{"formula": "CsKB6H6", "sg": "F-43m", "xc": "PBE", "remark": "doubtful: it includes the strain energy of another functional's geometry", "KB3H3–CsB3H3 mixing energy (Fm-3m endmembers as reference) [meV atom⁻¹]": 8.578}